DFT results

Compound & System & Method & Remark & e²qQ/h (⁹¹Zr) [MHz] \\
\hline
baddeleyite (ZrO2) & N_O–Ti_Zr complex, charge +2, spin 1/2, on the O site with 3 Zr at a mean 2.09 Å, about C1 symmetry, nucleus: Zr with 6 O at 2.05 to 2.27 Å and 1 N at 2.37 Å, 2.37 Å from the atom with the most spin & PBEsol on HSE06 geometries & not checked against measurements & 29.1 \\